First-principles data

## ordered AgIn$_{0.5}$Ga$_{0.5}$Se$_{2}$ (space group I$\bar{4}$)
r2SCAN+rVV10 results
shear modulus: 13 GPa
Young's modulus: 37 GPa

## Al$_{4}$Fe$_{4}$Ga$_{4}$Sc (space group I4/mmm)
r2SCAN results
shear modulus: 79 GPa
Young's modulus: 191 GPa

## Ba$_{2}$S$_{8}$Zr$_{3}$ (space group C2/m)
r2SCAN results
shear modulus: 16 GPa
Young's modulus: 44 GPa

## CdCu$_{2}$S$_{2}$SiTe$_{2}$ (space group C2)
r2SCAN results
shear modulus: 27 GPa
Young's modulus: 70 GPa